DFT results

Within PET-OMat-S (machine-learned potential), NiCo3Si8 (Cmmm, orthorhombic) is found to have a formation energy of -0.44 eV per atom.
Within DFT-LDA, PbSi3C2Ge2 (P3m1, trigonal) is found to have a formation energy of 0.21 eV per atom.